{"formula": "orthorhombic Al6As5Sb", "sg": "Pmm2", "case": "neutral As-on-Sb antisite, 48-atom host supercell", "xc": "DFT-r2SCAN", "average outward movement of the atoms coordinating the defect site [Å]": -0.144, "largest displacement magnitude among host-lattice atoms [Å]": 0.148}
{"formula": "monoclinic In3Al2Sb5", "sg": "Cm", "case": "neutral Sb monovacancy (site 2 of 5), 30-atom host supercell", "xc": "DFT-r2SCAN", "average outward movement of the atoms coordinating the defect site [Å]": -0.360, "largest displacement magnitude among host-lattice atoms [Å]": 0.540}
{"formula": "V3Zn2N", "sg": "P4132", "case": "neutral Zn vacancy, 24-atom cell", "xc": "DFT-r2SCAN", "average outward movement of the atoms coordinating the defect site [Å]": -0.027, "largest displacement magnitude among host-lattice atoms [Å]": 0.227}
{"formula": "HfTi2SiO8", "sg": "P2", "case": "neutral O vacancy (next to 1 Si and 2 Ti), 24-atom cell", "xc": "DFT-r2SCAN", "average outward movement of the atoms coordinating the defect site [Å]": 0.108, "largest displacement magnitude among host-lattice atoms [Å]": 0.225}
{"formula": "monoclinic SnSi11", "sg": "Pm", "case": "neutral Si monovacancy (site 7 of 11), 24-atom host supercell", "xc": "DFT-PBEsol", "average outward movement of the atoms coordinating the defect site [Å]": -0.583, "largest displacement magnitude among host-lattice atoms [Å]": 2.100}
{"formula": "monoclinic SiP2O7", "sg": "P2_1/c", "case": "neutral O monovacancy (site 2 of 4), 40-atom host supercell", "xc": "DFT-HSE06", "remark": "doubtful: the result may have an error that comes from the set-up or the analysis", "average outward movement of the atoms coordinating the defect site [Å]": -0.218}
{"formula": "hexagonal Ti2Nb3CN4", "sg": "P-6m2", "case": "neutral N-on-C antisite, 40-atom host supercell", "xc": "DFT-r2SCAN", "average outward movement of the atoms coordinating the defect site [Å]": -0.001, "largest displacement magnitude among host-lattice atoms [Å]": 0.025}
{"formula": "rhombohedral Li4ZnN2", "sg": "R-3m", "case": "neutral Li-on-Zn antisite, 28-atom host supercell", "xc": "DFT-r2SCAN", "average outward movement of the atoms coordinating the defect site [Å]": 0.058, "largest displacement magnitude among host-lattice atoms [Å]": 0.060}
{"formula": "Pd14ZnAs", "sg": "Amm2", "case": "neutral Zn-on-Pd antisite (site 2 of 7), 32-atom cell", "xc": "DFT-r2SCAN", "average outward movement of the atoms coordinating the defect site [Å]": -0.028, "largest displacement magnitude among host-lattice atoms [Å]": 0.122}
{"formula": "monoclinic InGa2AsSb2", "sg": "Pm", "case": "neutral Ga monovacancy (site 1 of 4), 24-atom host supercell", "xc": "DFT-r2SCAN", "average outward movement of the atoms coordinating the defect site [Å]": -0.489, "largest displacement magnitude among host-lattice atoms [Å]": 2.022}
{"formula": "trigonal Mg3HfCo8", "sg": "P3m1", "case": "neutral Mg monovacancy (next to 12 Co and 4 Mg), 36-atom host supercell", "xc": "DFT-r2SCAN", "average outward movement of the atoms coordinating the defect site [Å]": -0.026, "largest displacement magnitude among host-lattice atoms [Å]": 0.231}
{"formula": "Pt3Pd4Au", "sg": "C2/m", "case": "neutral Au-on-Pd antisite (next to 3 Au, 4 Pd and 5 Pt), 32-atom cell", "xc": "DFT-r2SCAN", "average outward movement of the atoms coordinating the defect site [Å]": 0.017, "largest displacement magnitude among host-lattice atoms [Å]": 0.024}
{"formula": "orthorhombic In4As3Sb", "sg": "Pmm2", "case": "neutral In monovacancy (next to 3 As and 1 Sb), 32-atom host supercell", "xc": "DFT-r2SCAN", "average outward movement of the atoms coordinating the defect site [Å]": -0.353, "largest displacement magnitude among host-lattice atoms [Å]": 0.513}
{"formula": "tetragonal Ba2MgGa3Al4", "sg": "P-4m2", "case": "neutral Ga monovacancy (5-fold site), 30-atom host supercell", "xc": "DFT-r2SCAN", "average outward movement of the atoms coordinating the defect site [Å]": 0.006, "largest displacement magnitude among host-lattice atoms [Å]": 0.072}
{"formula": "trigonal Zn4S2SeTe", "sg": "P3m1", "case": "neutral Te monovacancy (site 1 of 2), 48-atom host supercell", "xc": "DFT-r2SCAN", "average outward movement of the atoms coordinating the defect site [Å]": -0.374, "largest displacement magnitude among host-lattice atoms [Å]": 0.667}
{"formula": "monoclinic RbNaCuP", "sg": "P2_1/m", "case": "neutral Cu-on-Na antisite, 32-atom host supercell", "xc": "DFT-r2SCAN", "average outward movement of the atoms coordinating the defect site [Å]": -0.096, "largest displacement magnitude among host-lattice atoms [Å]": 0.427}
{"formula": "BaCaCu2Si2", "sg": "P-3m1", "case": "neutral Si-on-Cu antisite, 24-atom cell", "xc": "DFT-PBEsol", "average outward movement of the atoms coordinating the defect site [Å]": 0.008, "largest displacement magnitude among host-lattice atoms [Å]": 0.040}
{"formula": "hexagonal Sr3Ca2Al5Sn", "sg": "P-6m2", "case": "neutral Ca monovacancy, 33-atom host supercell", "xc": "DFT-r2SCAN", "average outward movement of the atoms coordinating the defect site [Å]": 0.009, "largest displacement magnitude among host-lattice atoms [Å]": 0.401}
{"formula": "monoclinic Ba2OFAt", "sg": "C2/m", "case": "neutral F monovacancy, 30-atom host supercell", "xc": "DFT-PBEsol", "average outward movement of the atoms coordinating the defect site [Å]": 0.047, "largest displacement magnitude among host-lattice atoms [Å]": 0.085}
{"formula": "orthorhombic Mn5B3", "sg": "Fmmm", "case": "neutral B monovacancy (10-fold site), 32-atom host supercell", "xc": "DFT-r2SCAN", "average outward movement of the atoms coordinating the defect site [Å]": 0.017, "largest displacement magnitude among host-lattice atoms [Å]": 0.073}
{"formula": "trigonal In2GaAl3Sb6", "sg": "P3m1", "case": "neutral In monovacancy (site 2 of 2), 36-atom host supercell", "xc": "DFT-r2SCAN", "average outward movement of the atoms coordinating the defect site [Å]": -0.404, "largest displacement magnitude among host-lattice atoms [Å]": 0.493}
{"formula": "Fe12PtPd3", "sg": "Im-3m", "case": "neutral Pt-on-Pd antisite, 32-atom cell", "xc": "DFT-PBEsol", "average outward movement of the atoms coordinating the defect site [Å]": 0.002, "largest displacement magnitude among host-lattice atoms [Å]": 0.003}
{"formula": "triclinic Ti8ZnSb2", "sg": "P-1", "case": "neutral Ti monovacancy (site 2 of 4), 33-atom host supercell", "xc": "DFT-r2SCAN", "average outward movement of the atoms coordinating the defect site [Å]": -0.030, "largest displacement magnitude among host-lattice atoms [Å]": 0.187}
{"formula": "HfZrMnFe", "sg": "F-43m", "case": "neutral Fe-on-Mn antisite, 32-atom cell", "xc": "DFT-PBEsol", "average outward movement of the atoms coordinating the defect site [Å]": 0.002, "largest displacement magnitude among host-lattice atoms [Å]": 0.004}